Simulation summary

r²SCAN+rVV10 gives monoclinic LiMnP2S6 in C2, no. 5 a minimum P–S interatomic distance of 2.01 Å, a minimum Mn–S interatomic distance of 2.38 Å and a minimum Li–S interatomic distance of 2.60 Å.
r²SCAN+U+rVV10 predicts that hexagonal Cs3Mo2Br9 in P63/mmc, no. 194 has a minimum Mo–Br interatomic distance of 2.56 Å and a minimum Cs–Br interatomic distance of 3.73 Å.
DFT-r2SCAN gives hexagonal BaTa4O11 in P6322, no. 182 a minimum Ta–O interatomic distance of 1.96 Å and a minimum Ba–O interatomic distance of 2.60 Å.
DFT-r2SCAN gives Mo2Rh3Ir3 in Pm a minimum Rh–Ir interatomic distance of 2.68 Å, a minimum Mo–Ir interatomic distance of 2.69 Å and a shortest Rh–Rh distance of 2.69 Å.